V4NbTa3O20 in Pm | DFT (r2SCAN) | average volume per atom 16 Å3/atom
CdAgZr in P6_3/mmc | DFT (r2SCAN) | average volume per atom 20 Å3/atom